Computed values

formula & space group & method & total magnetic moment per atom [μB/atom] \\
\hline
indium gallium tantalum nitride (InGa$_{2}$Ta$_{3}$N$_{8}$) & R-3m & r²SCANh & 0.00 \\
hafnium ruthenium arsenide (Hf$_{4}$Ru$_{7}$As$_{6}$) & Im-3m & r²SCAN & 0.00 \\